Simulation summary

MgHfF6 (Fm-3m) by PBEsol => ν (Hill average) 0.291, polycrystalline longitudinal sound velocity 5.576 km s⁻¹, aggregate shear-wave velocity VS 3.029 km s⁻¹, ΘD (elastic) 401.3 K
Y2Se3 (C2/c) by optB86b-vdW (remark: doubtful: it includes the strain energy of another functional's geometry) => E_form -1.92 eV atom⁻¹
Hf2Sn2PtS10 (P-3m1) by PBEsol => effective mass of electrons 0.51 mₑ
cubic MnRhBi (F-43m) by mBEEF => density of electronic states g(E) within roughly 0.4 eV on either side of the Fermi level 0.671 states/eV per atom, spin polarisation of the electronic states near the Fermi level -2.94 %, largest atomic spin magnetic moment 4.138 Bohr magnetons
tetragonal ordered Sn0.3Si0.7 (I-4m2), +1.5% uniaxial strain along [110] by SevenNet-l3i5 (machine-learned potential) => lowest zone-centre optic mode frequency (negative when imaginary) 43.36 cm-1
hexagonal LaCuAs (P63/mmc) by HSE06 (remark: without LO-TO splitting) => ω_max(Γ) 233 cm-1
tetragonal SrMg2Sb2 (I4/mmm) by HSE06+BSE => median optical excitation energy 3.072 eV
trigonal SrFe2O6 (P-31m) by PBEsol (remark: not the ground state) => V/N 12.2 Å³ per atom
tetragonal BeAg2SnS4 (I-4) by PET-OMat-S (machine-learned potential) => lowest zone-centre optic mode frequency (negative when imaginary) 37.74 cm-1
hexagonal Cd4Pt2InAl (P-6m2) by HSE06 => E_form -0.46 eV atom⁻¹
rhombohedral BSe (R-3m), -1% biaxial strain in the (0001) plane by MACE-MPA-0+D3(BJ) (machine-learned potential) (remark: doubtful: it relaxed to a cell whose proportions differ from the given one's by over 8%) => V/N 17.9 Å³ per atom
rhombohedral CsK2Au3Bi2 (R-3m) by optPBE-vdW => V/N 34.1 Å³ per atom
rhombohedral TiNb5C3 (R3) by HSE06 => E_form -0.68 eV atom⁻¹
YPd2Sn (Fm-3m) by r²SCAN => lowest zone-centre optic mode frequency (negative when imaginary) 60.08 cm-1
tetragonal PtAuAg2 (P4mm) by MACE-MPA-0 (machine-learned potential) => V/N 17.3 Å³ per atom
full-Heusler Co2MnGa, +1.5% uniaxial strain along [111] by MS-PBEl => V/N 11.5 Å³ per atom
Ba2SbBr (P4/mmm) by PBEsol => E_form -1.55 eV atom⁻¹
trigonal AlB3P2As2 (P3m1) by r²SCAN => density of electronic states g(E) within roughly 0.2 eV on either side of the Fermi level 0.114 states/eV per atom
hexagonal KLiTe (P-6m2) by WC => lowest zone-centre optic mode frequency (negative when imaginary) 93.90 cm-1
rhombohedral TiTa4 (R-3m), -1.2% biaxial strain in the (0001) plane by PBEsol => density of electronic states g(E) within roughly 0.2 eV on either side of the Fermi level 1.546 states/eV per atom, strain energy 4.866 meV/atom, average in-plane stress (tensile positive) -3.632 GPa
RbLiO6 (C2/m) by MACE-MPA-0 (machine-learned potential) (remark: doubtful: it relaxed to a cell whose proportions differ from the given one's by over 8%) => E_form -0.79 eV atom⁻¹
La3CoSn (Pm-3m), +0.8% biaxial strain in the (111) plane by HSE06 => density of electronic states g(E) within roughly 0.2 eV on either side of the Fermi level 0.591 states/eV per atom, strain energy 1.261 meV/atom, average in-plane stress (tensile positive) 0.863 GPa
cubic Cs2MgPbCl6 (Fm-3m) by WC => calculated lowest direct band-gap energy E_dir 3.923 eV
trigonal Ce2N2Se (P-3m1) by PBEsol => V/N 18.1 Å³ per atom
rhombohedral InAl4P2Sb3 (R3m) by r²SCAN => lowest zone-centre optic mode frequency (negative when imaginary) 33.68 cm-1, average κL at room temperature 15.56 W/(m·K), in-plane (⊥ c) lattice thermal conductivity at room temperature 20.07 W/(m·K), mean phonon thermal conductivity κph at room temperature, excluding phonon-isotope scattering 15.77 W/(m·K)
InB2P2Sb (P3m1), on the lattice of GaB2P2Sb by r²SCAN => density of electronic states g(E) within roughly 0.2 eV on either side of the Fermi level 0.132 states/eV per atom
MoWO6 (P4/n) by AM05 => E_form -2.15 eV atom⁻¹
BaCaNi2Si2 (P4mm) by MACE-MPA-0 (machine-learned potential) => E_form -0.50 eV atom⁻¹
tetragonal CaAg5In (I-4m2) by LAK => calculated E_gap 0.00 eV
HfSiC2 (P3m1), +0.5% uniaxial strain along [0001] by r²SCAN => V/N 13.1 Å³ per atom
trigonal Ga6AsSb5 (P3m1) by PBEsol => incompressibility 54 GPa
cubic Hf2RuPd (Fm-3m) by optB88-vdW => E_form -0.69 eV atom⁻¹